CHGNet 0.3.0 (machine-learned potential) run on Fe7Pd [Cmmm, no. 65], uniaxial strain ε = +2% along [100] finished: volume = 12 Å³ per atom
MACE-MPA-0 (machine-learned potential) run on HfVCSi [R3m] finished: bulk modulus = 134 GPa
r2SCAN meta-GGA run on HfZr2TiN4 [P2/m, no. 10], ε_biax = +3.6% in the (001) plane, all other strains zero finished: density of states within about 0.2 eV of the Fermi level = 0.406 states/eV per atom, energy relative to the unstrained cell = 51.27 meV/atom, mean in-plane stress, positive in tension = 18.99 GPa
DFT (PBEsol) run on CeRu2Si2 [I4/mmm], -1% uniaxial strain along [100] (remark: doubtful) finished: density of states within about 0.2 eV of the Fermi level = 1.129 states/eV per atom, spin polarisation near the Fermi level = 19.01 %
PET-OMat-S (machine-learned potential) run on ZrTi3O8 [Immm, no. 71], (001) in-plane biaxial strain of -1% finished: volume = 11 Å³ per atom
DFT (PBEsol) run on CsMgBi [P4/nmm, no. 129] finished: elastic constant C13 = 10.03 GPa, elastic constant C33 = 23.14 GPa, elastic constant C44 = 7.09 GPa, Poisson's ratio (Hill average) = 0.236, longitudinal speed of sound in a polycrystal = 2.430 km/s, transverse speed of sound in a polycrystal = 1.429 km/s
DFT (PBEsol) run on Sr2CaGa3Ge3H3 [R3, no. 146] finished: volume = 18 Å³ per atom
DFT (PBEsol) run on CoAu2In3 [P3m1, no. 156] finished: density = 11.43 g/cm³, mean distance to the nearest neighbour = 2.749 Å, lattice constant a = 3.207 Å, lattice constant c = 13.01 Å, mean distance from the Co site to its 6 nearest neighbours = 2.618 Å
DFT (PBEsol) run on Cd5Al3 [Amm2, no. 38], (001) in-plane biaxial strain of -0.5% finished: lattice constant a = 5.159 Å, lattice constant b = 5.651 Å, lattice constant c = 10.90 Å, density = 6.722 g/cm³, mean distance to the nearest neighbour = 2.798 Å, shortest distance from Cd to its first shell of neighbours = 2.824 Å
PET-OMat-S (machine-learned potential) run on IrCo2NiSi8 [R3m, no. 160] (remark: without LO-TO splitting) finished: highest zone-center phonon = 372 cm⁻¹
MACE-MPA-0+D3(BJ) (machine-learned potential) run on Mg3Zn2Se5 [I4/mmm] finished: volume = 19 Å³ per atom
DFT-LDA run on ReMoS2Se2, 2D sheet finished: work function = 4.8 eV